Calculated properties

We ran DFT (r2SCAN) on an O atom (bonded to 3 In and 1 Zn; 3.48 Å from the defect) at interstitial H (charge +1; as a hydroxyl; nearest metals Zn at 2.4 Å, Zn at 2.5 Å, In at 2.6 Å, In at 2.9 Å and Zn at 2.9 Å) in a-In-Zn-O (cation ratio In:Zn = 1:3) (remark: such values missed their lab check; a learned potential made the glass; includes a lasting rearrangement of the glass) and found that its ¹⁷O quadrupolar coupling constant C_Q is 2.40 MHz and its quadrupolar asymmetry parameter ηQ is 0.66.
When silicon nitride Si-N scission by OH⁻ with N(CH3)4⁺ (aqueous, cluster model Si(NH2)F2-N(SiH3)2) (associative reaction path, 1 M etchant as a preformed complex, 3 added explicit waters) is calculated with r²SCAN-D4/SMD//B3LYP-D4 (remark: this method missed its lab check), the free energy of the Si–N bond-breaking transition state TS4 relative to the isolated reactants at 25 °C is -1.6 kJ/mol and the ΔGPC relative to isolated reactants (T = 25 °C) is -76.3 kJ/mol.
When the reaction Ga(THF)* + 3 F* → Ga vacancy + GaF3(THF)(g) at a top Ga atom (originally bonded to 5 F) on GaF3(01-12) at its fivefold site (2.01 nm² cell) is calculated with r²SCAN+rVV10 (remark: not checked against measurements), the energy change on desorption of the etch product is 5.20 eV.
We ran r²SCAN-D4/SMD//B3LYP-D4 on H2PO4⁻-mediated aqueous-phase cleavage of the Si-O bond at Si(OH)2-O in the ring Si(OH)2O(SiH2O)3, standing for SiO2 (3 extra explicit H2O, [etchant] = 1 M, associative pathway) (remark: this method missed its lab check; in ωB97M-V/SMD it lies below a neighboring minimum, so is no barrier from that side) and found that its relative Gibbs energy of TS3 (Si-O scission, 25 °C, separated reactants = 0) is 64.9 kJ/mol.
We ran hybrid DFT (HSE06) on Ba on Hf's site next to interstitial Li in monoclinic HfO2 (P21/c) (charge 0, spin 1/2, about C1 symmetry, nucleus: O with 1 Li at 1.96 Å, 2 Hf at 2.00 to 2.09 Å, 1 O at 2.06 Å and 1 Ba at 2.51 Å, 2.06 Å from the atom with the most spin) (remark: this charge is never the stable one) and found that its site-projected net spin of p character (PAW sphere) is 0.312 electrons.
When a C atom (in C3H7O; bonded to 3 H and C; C-C 1.52 Å) of reacted iPrOH (split into C3H7O (on Ga) and H (on N)) on clean GaN(10-10) (at a coverage of 1.01/nm²) is calculated with r²SCAN ΔSCF on r²SCAN+rVV10 geometries (remark: not checked against measurements; other products may be lower), the core-level C 1s binding-energy shift relative to C bonded to 3 H and C in gaseous iPrOH, a mean over 2 such atoms is -1.35 eV, the initial-state part of the C 1s shift (relative to C bonded to 3 H and C in gaseous iPrOH, a mean over 2 such atoms) is -0.14 eV and the final-state (screening) part of the C 1s shift (relative to C bonded to 3 H and C in gaseous iPrOH, a mean over 2 such atoms) is -1.21 eV.
We ran PBEsol ΔSCF on HSE06 geometries on a Ga atom (bonded to 3 O at 1.87 to 1.96 Å and 1 Zn at 2.45 Å; 1.5 Å from the defect's centre; 0.5 Å into the amorphous InGaZnO4 from the interface) at an O vacancy (charge 0; 0.2 Å into the amorphous InGaZnO4 from the interface) in a stack of amorphous Al2O3 on amorphous InGaZnO4 (remark: atoms' shifts narrowly missed their lab check; one small model of the interface) and found that its core-level shift (CLS) of Ga 2p from its mean binding energy inside the pristine (defect-free) amorphous InGaZnO4 is -0.70 eV, its initial-state (IS) core-level shift ΔEIS of Ga 2p, with the mean binding energy inside the defect-free amorphous InGaZnO4 taken as zero is -0.26 eV and its ΔBE(Ga 2p), final-state component, w.r.t. avg. BE inside defect-free a-InGaZnO4 is -0.44 eV.
We ran ωB97M-V//ωB97X-D3(BJ) on gaseous TiCl4(thf) (name: tetrachloro(tetrahydrofuran)titanium) (remark: not checked against measurements; far from the other functionals) and found that its AEA is 2.86 eV and its vertical detachment energy (VDE) of the anion is 3.29 eV.
When interstitial H near the interface of GeO2 on Ge(110) (7.7 Å into the Ge from interface 1, bonded to 2 Ge at charge +1, bonded to 1 Ge at charge -1) is calculated with HISS (remark: one site in one model; a metastable level in HSE06; the same calculation in HSE06 missed its lab check), the +1/0 trap level above the germanium valence band edge is 0.85 eV.
We ran r²SCAN+rVV10 on rescaled rev-vdW-DF2 geometries on Hf in place of one Si atom in the top plane of the Si/Ti-terminated Ti5Si3(0001) surface (remark: the same calculation in rev-vdW-DF2 missed its lab check on pure metals; the slab may have a lower magnetic state) and found that its substitutional energy of Hf at the Si site (μ_Hf and μ_Si from the pure solids) is 3.07 eV and its impurity segregation energy, E(this site) − E(same site type 5.1 Å deep) is -1.01 eV.
When interfacial Cu replacing Al in the CSL-matched Al3Sc/3C-SiC (111)/(111) interface with Si-terminated 3C-SiC (solute coverage 1 atom per 1.16 nm², 4:13 coincidence cell, 13.9° rotation, SiC strained 4.1% and 4.1%) is calculated with DFT-PBEsol (remark: the same calculation in r2SCAN missed its lab check; an idealized interface, with no sites tried inside the SiC; the conductor would break within itself first; includes a transfer of charge that parted faces wouldn't have), the change in Griffith work of interfacial separation per solute atom (Rice-Wang, negative if embrittling), solute on the SiC fracture surface is 1.45 eV.
We ran TASK on interstitial Si near the interface of HfO2/SiO2 on Si(001) (2.5 Å into the amorphous HfO2 from interface 2, the first interface of SiO2 with HfO2, bonded to 1 Hf + 3 O at charge +2, bonded to 1 Hf + 3 O at charge 0) (remark: one site in one model; includes a wider rearrangement of the stack; not converged with the cell's size; the same calculation in HSE06 missed its lab check) and found that its +2/0 trap level above the silicon valence band edge is 0.95 eV.
When interstitial O near the interface of non-crystalline Al2O3 on β-Ga2O3(-201) (4.2 Å into the β-Ga2O3 from interface 1, bonded to 2 O at charge +2, bonded to 3 Ga at charge -2) is calculated with HISS (remark: one site in one model; its depth differs with its charge; the same calculation in HSE06 missed its lab check), the effective correlation energy U (negative for negative-U behavior), charge state +1 is 0.76 eV and the effective correlation energy U (negative for negative-U behavior), charge state 0 is 2.32 eV.
When the aqueous cleavage of the W-O bond of WO2(OH)-OWO2OH (a cluster model of WO3) by HF (2 further explicit waters, etchant at 1 mol/L, a path on which the metal first binds the new group) is calculated with r²SCAN-D4/SMD//B3LYP-D4 (remark: this method missed its lab check; the change with temperature is unreliable; a lower path may exist; rough, as its top isn't a saddle; the metal has fewer neighbors than in many solids, so may react far more easily than its film; the metal may hold too few waters; ωB97M-V's barriers on metals are below measured ones; forms with a further bridge, which can be much lower, were left out), the log10 of the per-bond transition state theory rate in s⁻¹ at 80 °C in 1 M etchant is 5.7.
When a surface O atom (bonded to H and Al, and to Hf of the adsorbate; donating an H bond to O; 0.1 Å above the adsorbate-free surface's top heavy atom) beside reacted Hf(NMe2)4 (turned into C8H26HfN4 (with H2 from the slab, on O)) on AlN(0001) slab with a mixed top termination of 75% Al–OH and 25% Al–H2O (at a coverage of 1.00/nm²) is calculated with r²SCAN ΔSCF on r²SCAN+rVV10 geometries (remark: its lab check passed, but had no case like this; the slab has an unscreened polarization field; the surface is metastable, as it has a lower form; the slab's own field lowers the top's lines by roughly 0.55 eV against the substrate's; other products may be lower), the BE(O 1s) relative to E_vac of the surface prior to adsorption (single-line experimental calibration) is 537.00 eV.
When the reaction 3.362 W(s) + CH3CH(CH3)OH(g) → 0.02128 W17O47(s) + 3 WC(s) + 4 H2(g) is calculated with rev-vdW-DF2 (remark: not checked against measurements), the reaction energy without zero-point or thermal corrections is -1.14 eV, the ΔG at 200 °C with each gas at 1 bar is -3.40 eV, the ΔG at 300 °C with each gas at 1 bar is -3.68 eV and the ΔG at 400 °C with each gas at 1 bar is -3.97 eV.
When cleavage along the (01-12) plane of rhombohedral LiTaO3 (#161) (structure type: LiNbO3, bulk layer spacing at the cut: 1.03 Å, terminations of the two faces: Li/O) is calculated with DFT (r2SCAN), the broken-bond density is 28.5 per nm² and the elastic stiffness C′_33 (x′_3 along the plane normal) is 282 GPa.
When the gas-phase reaction HfCl3(OSiH3) → HfCl2(OSiH3) + Cl is calculated with a collision-limit estimate on PBE0-D3(BJ) (remark: not checked against measurements), the upper-bound log10 k(p→∞) at 200 °C, with k in s⁻¹ is -38.3, the upper-bound log10 k(p→∞) at 300 °C, with k in s⁻¹ is -28.6 and the upper-bound log10 k(p→∞) at 400 °C, with k in s⁻¹ is -21.7.
We ran r²SCAN+rVV10 on the etch step XeF2(g) → F (on 1 Pt) + XeF (on 1 Pt) (XeF2 breaking its Xe-F bond) on uncovered Pt(111) surface (1.07 nm² slab cell) (remark: not checked against measurements; its electronic state is in doubt) and found that its E_ads of the reactant prior to reaction (more negative = stronger binding) is -0.50 eV and its energy change from the separated reactants to the product is -1.45 eV.
We ran hybrid DFT (HSE06) on a nitrogen–nitrogen defect pair (N_O–N_O) in monoclinic ZrO2 (charge +3, spin 1/2, on the O site with 3 Zr at a mean 2.09 Å and the O site with 3 Zr at a mean 2.09 Å, about C1 symmetry, nucleus: N with 1 N at 1.18 Å and 3 Zr at 2.36 to 2.86 Å, part of the defect and with the most spin, mean of 2 alike) and found that its ¹⁴N isotropic hyperfine coupling constant is 6.08 MHz, its axial part b of the ¹⁴N hyperfine interaction (A∥ = a_iso + 2b) is 21.3 MHz, its ¹⁴N nuclear quadrupole coupling constant is 4.18 MHz, its electric field gradient asymmetry parameter is 0.13, its spin-up minus spin-down electron count in the atom's Voronoi cell is 0.390 electrons and its integrated s spin density inside the atomic PAW sphere is 0.006 electrons.
When an O atom (neighbours Ga at 1.93 Å (which has 4 O), In at 2.14 Å (4 O), Ga at 2.22 Å (5 O), In at 2.24 Å (5 O)) in a-In-Ga-O (cation ratio In:Ga = 3:1) (quenched, defect-free, sample ID 7, 1 eV broadening applied, energy calibrant: measured ZnO peak) is calculated with r²SCAN with half a core hole (remark: such values missed their lab check; a learned potential made the glass), the oxygen K-edge XAS onset (0.25 Mb cross-section threshold) is 532.08 eV, the normalized first moment of the O K-edge XAS spectrum over 528–548 eV is 538.52 eV, the O K-edge XANES peak energy (peak 1 of 3) is 534.4 eV, the O K-edge XAS peak position (peak 2 of 3) is 537.0 eV and the photon energy at the 3rd of 3 O K-edge absorption maxima is 539.9 eV.
We ran r²SCAN ΔSCF on a Ga atom (neighbours O at 1.85, 1.86 and 1.87 Å; H at 1.55 Å; nearest metal Ga at 3.04 Å; 1.55 Å from the defect) at an O vacancy holding one H (charge +1; as H on metal; the missing O was bonded to 3 Ga; nearest metals Ga at 1.9 Å, Ga at 2.1 Å, Ga at 2.4 Å, Ga at 3.4 Å and Ga at 3.6 Å) in amorphous In-Ga oxide (In:Ga = 1:5) (remark: not checked against measurements; a learned potential made the glass; includes a lasting rearrangement of the glass; without the cell's charged background, about 0.2 eV higher per unit of positive charge) and found that its Ga 2p XPS binding energy shift vs. the mean over Ga atoms in the defect-free film is -0.33 eV.
When monoclinic CoGe (#12) is calculated with r²SCAN + Boltzmann transport (remark: this method missed its lab check), the phonon-limited electrical resistivity along the a axis at 295 K, ρxx is 50.6 μΩ cm, the phonon-limited electrical resistivity along the b axis at 295 K, ρyy is 6.17 μΩ cm, the phonon-limited resistivity at 295 K, zz component is 36.1 μΩ cm, the phonon-limited resistivity at 295 K, xz component is 0.574 μΩ cm and the directionally averaged electron-phonon resistivity at 295 K is 14.3 μΩ cm.
When an interstitial Tl atom in porous organosilicate glass (SiCOH) with two methyls per three Si atoms (q = +1, mean over supercells) is calculated with DFT (r2SCAN) (remark: the glass is a bond-switching model), the Bader charge of Tl at the start of migration is 0.85 e, the total spin magnetic moment at the initial NEB endpoint is 0.0 μB, the minimum Tl–neighbour separation at the beginning of the migration path is 2.83 Å and the elastic strain energy of the glass network at the start of migration is 0.34 eV.